Calculated properties

CuCdGaS3 (space group Cm), (11-2) surface plane by r2SCAN meta-GGA -> surface energy 0.54 J/m2
Mo3CoB3 (space group Cmcm), (131) surface plane, without spin polarization by r2SCAN meta-GGA -> surface energy 3.32 J/m2
HfVTc (space group Imma), (121) surface by r2SCAN meta-GGA -> surface energy 2.90 J/m2
Ca2AuSi2 (space group C2/m), (31-2) surface plane by r2SCAN meta-GGA -> surface energy 0.91 J/m2
Ag3Mg4F12 (space group Im-3), (110) surface plane by r2SCAN meta-GGA -> surface energy 0.64 J/m2
La2Co2O3Se2 (space group I4/mmm), (001) surface plane by r2SCAN meta-GGA (remark: may be polar) -> surface energy 1.55 J/m2
Ta4NiGa (space group P4/mcc), (100) surface plane, without spin polarization by r2SCAN meta-GGA -> surface energy 2.89 J/m2
L10 MnPd, (101) surface plane by r2SCAN meta-GGA -> surface energy 1.58 J/m2
Ba(OCN)I (space group Pnma), (210) surface plane by r2SCAN meta-GGA -> surface energy 0.29 J/m2
LaAg2Bi2 (space group P4/nmm), (101) surface plane by r2SCAN+rVV10 -> surface energy 0.53 J/m2
MnCo2Ga4 (space group P4/mmm), (312) surface plane by r2SCAN meta-GGA -> surface energy 1.56 J/m2
NaPF6 (space group Fm-3m), (110) surface plane by r2SCAN+rVV10 -> surface energy 0.28 J/m2
KBPO4F (space group Cc), (001) surface plane by r2SCAN meta-GGA -> surface energy 0.45 J/m2
ReN2 (space group P21/c), (110) surface by r2SCAN meta-GGA -> surface energy 2.09 J/m2
inverse spinel NiFe2O4 (space group Imma), (110) surface plane by r2SCAN+U (remark: may be polar) -> surface energy 1.60 J/m2
Li5SbO5 (space group C2/m), (001) surface plane by r2SCAN meta-GGA -> surface energy 0.81 J/m2
Ca2NBr (space group R-3m), (10-17) surface plane by r2SCAN+rVV10 -> surface energy 0.70 J/m2
Ti2V3C4 (space group C2/m), (001) surface plane by r2SCAN meta-GGA -> surface energy 2.38 J/m2
AsPO4 (space group Pnma), (011) surface plane by r2SCAN+rVV10 -> surface energy 0.68 J/m2
Hf3Zr2Ni2 (space group C2/m), (101) surface, no spin by r2SCAN meta-GGA -> surface energy 1.94 J/m2
CaPtGe (space group P213), (211) surface plane by r2SCAN meta-GGA -> surface energy 1.06 J/m2
HfGe2O6 (space group C2/c), (11-1) surface plane by r2SCAN meta-GGA -> surface energy 0.88 J/m2
(HI)(I2) (space group P21/c), (100) surface plane by r2SCAN+rVV10 -> surface energy 0.09 J/m2
Sc4Pt7Ge6 (space group Im-3m), (211) surface plane by r2SCAN meta-GGA -> surface energy 1.23 J/m2